DFT results

transition-state theory on r²SCAN+rVV10 run on a-GeSe₂, reaction Se-Se + HCl → Se-Cl + H-Se of one molecule with one Se-Se bond, at one 2.44 Å bond picked as typical, with the attacked Se bonded to 1 Ge and 1 Se, and the leaving Se to 1 Ge and 1 Se at an angle of 93° to the bond (remark: not checked against measurements; a learned potential made the glass; other bonds change too; the gap nearly closes, so one determinant may be unreliable; no tunnelling or back reaction) finished: pre-exponential factor including the ZPE term at 25 °C (log10 of the value in s⁻¹) = 13.2, lg k at 400 °C (rate constant k in s⁻¹, reactant molecule already beside the bond) = -3.5, lg r at 400 °C (reaction frequency r per bond in s⁻¹, gas uptake equilibrated at 1 bar) = -6.8, pre-exponential factor including the ZPE term at 400 °C (log10 of the value in s⁻¹) = 12.4, lg k at 900 °C (rate constant k in s⁻¹, reactant molecule already beside the bond) = 3.1, lg r at 900 °C (reaction frequency r per bond in s⁻¹, gas uptake equilibrated at 1 bar) = -1.5